| crystal | symmetry | system | theory | remark | result |
|---|---|---|---|---|---|
| AuBiTe2O8 | P2 | - | DFT (PBEsol) | - | atomic volume 15 Å³ per atom |
| lead tin niobium oxide Pb2SnNb3O9 | P-3m1 | (0001) biaxial strain, ε = -1.6% | DFT (r2SCAN) | - | electronic density of states near the Fermi level (within about 0.4 eV) 0.349 states/eV per atom; strain energy 1.495 meV per atom; average in-plane stress (tensile positive) -1.242 GPa |
| La2NiSiO6 | P4/mmm | - | DFT (PBEsol) | not the ground state | lattice parameter a 3.736 angstrom; lattice parameter c 7.707 angstrom; crystallographic density Dx 7.108 g/cc; mean NN distance 1.969 angstrom; minimum first-shell coordination distance d_min of Ni 1.868 angstrom; first-shell Ni bond distance (max.) 1.868 angstrom |
| Pt2Sn3 intermetallic | P63/mmc | - | DFT (PBEsol) | - | elastic stiffness c33 207.7 GPa; elastic stiffness c44 27.46 GPa; Voigt-Reuss-Hill Poisson ratio ν_VRH 0.374; longitudinal acoustic velocity (polycrystalline average) 3.752 km/s; polycrystalline transverse sound velocity 1.682 km/s; ΘD (elastic) 203.6 K |